At the HSE06 + one-dimensional multiphonon theory level, H at an interstitial site adjacent to a C atom occupying a N lattice site in β-Si3N4 (3-coordinate N site, mean N–Si bond length 1.73 Å, spin-only moments 0 μB (charge +2) and 1 μB (charge +1), charge +1 in a higher-lying local minimum) (remark: a lower electronic state was found; one charge is never the lowest (negative U); the pair isn't bound at some charges; one vibration describes it poorly; other routes probably dominate; such values missed their lab check badly, and real capture can be far faster) shows an electron capture cross-section σn at room temperature via direct multiphonon emission, defect charge q = +2 before capture of 1.1e-21 cm², an electron capture cross-section σn at 150 K via direct multiphonon emission, defect charge q = +2 before capture of 1.6e-21 cm², an electron capture cross-section σn at 450 K via direct multiphonon emission, defect charge q = +2 before capture of 1.5e-21 cm², a direct multiphonon rate coefficient for electron capture at room temperature into the defect with initial charge q = +2 of 1.6e-14 cm³/s and a local Arrhenius activation energy of the electron-capture cross-section σn at about 300 K, trap charge +2 before capture of 0.00 eV.
At the r2SCAN level, a Ga atom (with a share of the trapped electrons; neighbours O at 1.89, 1.90 and 1.97 Å; nearest metal Ga at 2.43 Å; 1.75 Å from the defect) at an O vacancy holding one H (charge -1; as H on metal; the missing O was bonded to 3 Ga; nearest metals Ga at 1.2 Å, Ga at 1.8 Å, Ga at 2.8 Å, Ga at 2.9 Å and Zn at 3.5 Å) in non-crystalline Ga-Zn oxide of metal composition Ga:Zn = 2:1 (remark: not checked against measurements; a learned potential made the glass; metals trap two of the electrons; without the cell's charged background, about 0.2 eV higher per unit of positive charge; with the core hole its sign may differ) shows an initial-state ΔBE(Ga 1s) vs. the Ga mean in the defect-free film of -0.03 eV and a Ga 1s binding energy shift without final-state effects, relative to the same atom in the absence of the defect of -0.07 eV.
At the PBEsol ΔSCF on HSE06 geometries level, an O atom (bonded to 4 In at 2.10 to 2.17 Å; 3.0 Å from the defect's centre; 2.4 Å into the amorphous In2O3 from the interface) at an O vacancy with added N (charge -1; at the interface) in a stack of a-HfO2 on a-In2O3 (remark: atoms' shifts narrowly missed their lab check; one small model of the interface) shows an O 1s core-level shift with respect to the mean binding energy in the interior of a-In2O3 without the defect of -0.63 eV, an O 1s ΔBE (initial-state part, ref. mean BE inside a-In2O3 without the defect) of -0.75 eV and a final-state contribution to the O 1s core-level shift relative to the mean line inside defect-free amorphous In2O3 of 0.12 eV.
According to optB88-vdW//rev-vdW-DF2, the reaction Mo(CO)6* → Mo(CO)5* + CO* on Mo/Si-terminated tetragonal MoSi2(110) (remark: the same calculation in rev-vdW-DF2 missed its lab check; DFT didn't follow the whole path; the saddle is mainly another motion than the bond's breaking) has an Ea from the adsorbed reactant of 0.33 eV and an ETS − E(gas-phase reactant) of -0.84 eV.
At the ωB97M-V//r²SCAN+rVV10 level, CF2 adsorbed on H-terminated diamond(111) (one H per surface C) (not dissociated, surface concentration 1.14E14 cm-2) (remark: not checked against measurements) shows a binding energy to the surface (negative if bound) of -0.14 eV.
At the HSE06 ΔSCF on r²SCAN geometries level, a Zn atom (neighbours O at 1.91, 1.99 and 2.05 Å; H at 1.69 Å; nearest metal Ga at 2.89 Å; 1.69 Å from the defect) at an O vacancy holding one H (charge -1; as H on metal; the missing O was bonded to 1 Ga and 3 Zn; nearest metals Ga at 1.6 Å, Zn at 1.7 Å, Zn at 2.1 Å, Zn at 2.2 Å and Zn at 3.0 Å) in non-crystalline Ga-Zn oxide of metal composition Ga:Zn = 1:5 (remark: not checked against measurements; a learned potential made the glass; it may ionize in a larger cell; metals trap two of the electrons, and in HSE06 such forms are almost never as stable as charge +1; without the cell's charged background, about 0.2 eV higher per unit of positive charge) shows a Zn 2p core-level binding energy shift relative to the Zn average in the defect-free film of 0.23 eV.
According to HSE06 ΔSCF on r²SCAN geometries, H at an interstitial site adjacent to a Ca atom occupying an Al lattice site in wurtzite AlN [No. 186] (charge 0, atom: N with 1 H at 1.02 Å, 3 Al at 1.93 to 1.94 Å and 1 Ca at 2.23 Å, 1.0 Å from the defect) (remark: such values missed their lab check) has a change in nitrogen 1s binding energy from its perfect-crystal value of 1.30 eV.
According to LAK ΔSCF on r²SCAN geometries, an In atom (neighbours O at 2.17, 2.17, 2.20, 2.23 and 2.34 Å; H at 1.93 Å; nearest metal Ga at 3.05 Å; 1.93 Å from the defect) at an O vacancy holding two H (charge +2; as one H on metal and a hydroxyl; the missing O was bonded to 2 In and 2 Zn; nearest metals In at 2.1 Å, In at 2.1 Å, Zn at 2.2 Å, Zn at 2.5 Å and Ga at 3.4 Å) in a-InGaZnO4 (cooling rate 3 K/ps) (remark: not checked against measurements; a learned potential made the glass; without the cell's charged background, about 0.2 eV higher per unit of positive charge) has an In 3d core-level binding energy shift relative to the In average in the defect-free film of 0.60 eV.
According to HSE06 on r²SCAN+rVV10 geometries, HfO2 (polar orthorhombic, No. 29) doped with La and P on 6.25% and 6.25% of the cation sites respectively (fully relaxed, one Hf28La2P2O64 SQS, lowest unconstrained polarization switching pathway found for 32 f.u.) (remark: not checked against measurements; the polar phase is strongly distorted) has a barrier height for polarization switching of 26.5 meV per formula unit.
According to PBEsol at r²SCAN's lattice, H at an interstitial site adjacent to a B atom occupying a C lattice site in 3C-SiC [No. 216] (3C polytype, charge 0, C2v symmetry, local vibrational mode: the 2nd highest of 3, a bend or wag of H across its bond to B) has a harmonic wavenumber of 1592 cm^-1.
At the rev-vdW-DF2 level, SiH2I2 adsorbed on Si-terminated PtSi(011) (axes b < a < c) precovered with 3.8 CH3 per nm² (simulation cell of 1.58 nm² in the surface plane) (remark: this method missed its lab check on clean surfaces) shows a ΔE_ads (negative for stable adsorption) of -0.58 eV.
According to r2SCAN, an O atom (bonded to 2 Ga and 1 Zn at 1.82 to 2.06 Å) in non-crystalline Ga-Zn oxide of metal composition Ga:Zn = 1:1 (undefected host, quenched structure no. 3) (remark: such values missed their lab check; a learned potential made the glass) has a ¹⁷O quadrupolar coupling constant C_Q of 5.37 MHz and a quadrupole asymmetry parameter η of 0.50.
According to r²SCAN ΔSCF on HSE06 geometries, an O atom (bonded to 2 Si at 1.65 to 1.66 Å with an angle of 142°; 3.0 Å from the defect's centre; 0.1 Å into the Si from the Si/SiO2 interface at the channel's upper face) at interstitial H (charge 0; spin moment 1 μB; 1.3 Å into the amorphous SiO2 from the Si/SiO2 interface at the channel's upper face) in a stack of ZrO2/SiO2 on Si(001) (remark: atoms' shifts narrowly missed their lab check; one small model of the interface; the mean of any spin-split line; includes this model's interface dipole) has an EB(O 1s) − mean EB(O 1s, interior of defect-free a-SiO2 on the upper channel face) of -1.01 eV.
At the r2SCAN level, fluorine incorporated in place of oxygen in an amorphous In-Ga-O network (In-to-Ga ratio of 1 to 5) (charge state +1, fluoride ion, F–Ga bond lengths 1.91 and 2.04 Å) (remark: a learned potential made the glass) shows a maximum harmonic wavenumber ν̃_max of the defect atoms, host held fixed of 430 cm^-1 and a Bader effective charge of that F of -0.79 e.
At the DD-r²SCAN level, a P atom occupying a Si lattice site adjacent to a P atom occupying a Si lattice site in hafnon (HfSiO4) (ground-state configuration in each charge state) (remark: not checked against measurements) shows a lowest eigenvalue of the elastic dipole tensor in charge state 0 (positive for lattice expansion) of 2.3 eV, a second-largest principal component of the elastic dipole tensor for charge state 0 (positive if the defect expands the lattice) of 3.0 eV and a highest principal component of the elastic dipole tensor, P_max (charge state 0, positive for expansion of the host) of 7.0 eV.
At the optB86b-vdW level, a SnS2 monolayer on a polar single-layer CuInP2Se6 substrate (supercell √3×√3 over 1×1, rotated 30°, polar layer adapted to fit, change from the polar dipole pointing away from SnS2 to pointing toward SnS2) (remark: not checked against measurements; sensitive to the choice of valence shells) shows a change in total energy per unit area of -0.60 meV Å⁻².
At the r2SCAN level, Al on La's site next to N on O's site in hexagonal La2O3 [P-3m1] (in its lowest form at each charge) (remark: not checked against measurements) shows a defect relaxation volume in charge state -1 at EF = E_VBM of -2.6 Å3, a ΔV_rel (q = -1, EF = EC) of -2.9 Å3, a strain derivative of the defect formation energy, dE_f/dε, for biaxial tension in the (001) plane, q = -1, EF at the VBM of 138 meV/%, a strain derivative of the defect formation energy for uniaxial stress along [100] (tensile strain positive), charge state -1, EF at the VBM, minimum over defect orientations of 25 meV/% and a max ∂E_form/∂ε for [100] uniaxial stress, tension positive, maximum taken over orientations, charge state q = -1, εF = VBM of 27 meV/%.
At the rev-vdW-DF2 level, the band of the antisymmetric N-C stretch of CH3 bonded to N (mixed with the rock of CH3 bonded to N; the higher in wavenumber of 2 such; 2 modes per cell) at the reacting site after the step O-Mo(NMe2)3* → O-MoH(NMe2)2* + MeN=CH2 (earlier: Mo(NMe2)4 binds at O-H and loses NMe2 as HNMe2) on α-cristobalite SiO2(101) with 4.9 single silanols per nm² (1.6 nm² cell) (remark: the product may have lower forms) shows an average length of the stretching bonds of 1.462 Å.
At the r2SCAN level, one impact of a neutral 25 eV He atom on bare (100) face of W (impacting along the normal, in-plane distances 0.93 Å from the uppermost W and 1.44 Å from an W 1.5 Å below the top, at 0 K) (remark: not checked against measurements; one trajectory, not a mean) shows a net reaction energy of the He impact, relaxed slab with He and all ejecta at rest, against the untouched slab and free projectile of 6.24 eV.
According to r2SCAN, vacancy-assisted Be migration in tetragonal Ru2Al3 [No. 139] (on the Al sublattice, in a pair with one Al vacancy) (remark: not checked against measurements; activation energies built on it missed their lab check) has an Em in the (001) plane of 0.92 eV, an upper-bound activation energy for migration in three dimensions of 3.60 eV and an energy of the highest solute–vacancy exchange transition state above the lowest-energy solute–vacancy pair of 0.92 eV.
At the CCSD(T)//ωB97X-D3(BJ) level, the gas-phase dissociative electron attachment e⁻ + HiPr-fmd → (CH3)2CHNHCHNC(CH3)2 + H⁻ (parent molecule: N,N'-diisopropylformamidine) (remark: not checked against measurements) shows a 0 K thermochemical threshold energy of 2.97 eV.
According to r2SCAN, an O atom (bonded to 1 Ga and 3 Zn; 3.63 Å from the defect) at interstitial H (charge -1; as H on metal; nearest metals Zn at 1.6 Å, Zn at 1.7 Å, Zn at 2.9 Å, Zn at 3.1 Å and Zn at 3.2 Å) in a-InGaZnO (In:Ga:Zn = 1:3:6) (remark: such values missed their lab check; a learned potential made the glass; usually not the lowest form at this charge; includes a lasting rearrangement of the glass; the sign means little, as η is near 1) has a ¹⁷O quadrupolar coupling constant C_Q of -3.78 MHz and a quadrupole asymmetry parameter η of 0.95.
At the HSE06 on r²SCAN+rVV10 geometries level, an isolated slab with 6 metal-atom layers built from bulk ferroelectric Pca21 ZrO2 in the (101) orientation (3 adsorbed H2O per face in a 37 Å² cell, negative face given 1 H⁺ taken from the positive face, polar direction c) (remark: not checked against measurements; the bare film is only metastable) shows a reaction energy per cell of the bare film taking up H2O (negative when exothermic) of -7.990 eV.
According to RPBE//r²SCAN+rVV10, the ligand transfer F* + GaCl3 → Cl* + GaFCl2, which hands Cl to a top Al atom (originally bonded to 5 F) on fivefold-coordinated site on the α-AlF3 (01-12) surface (lateral cell area of 1.92 nm²) (remark: not checked against measurements; the ligand ends on another atom) has a ΔE from the most strongly bound state found to the isolated products of 1.03 eV.